{"compound": "Na2PdBr5", "space_group": "P1", "method": "r²SCAN+rVV10", "volume [Å³/atom]": 27.6}
{"compound": "Tl2Hg3Te2Se2", "space_group": "C2/c", "method": "DFT (r2SCAN)", "net moment [μB/atom]": 0.00}